First-principles data

| Compound | Symmetry | Case | Functional | Result |
|---|---|---|---|---|
| Ba2ScO3F | P4/nmm | -2.4% uniaxial strain along [001] | DFT-PBEsol | energy relative to the unstrained cell 3.292 meV/atom; uniaxial stress, positive in tension -2.769 GPa |
| Pb3ZrSr4O12 | P-1, No. 2 | -1.6% biaxial strain in the (010) plane | CHGNet 0.3.0 (machine-learned potential) | energy relative to the unstrained cell 3.629 meV/atom; mean in-plane stress, positive in tension -2.425 GPa |
| MgZn3S2Te2 | C2 | +0.8% uniaxial strain along [100] | DFT-PBEsol | energy relative to the unstrained cell 0.257 meV/atom; uniaxial stress, positive in tension 0.428 GPa |
| Ta2SrBa3O9 | P-3m1, No. 164 | +1% biaxial strain in the (0001) plane | DFT-r2SCAN | energy relative to the unstrained cell 1.883 meV/atom; mean in-plane stress, positive in tension 1.942 GPa |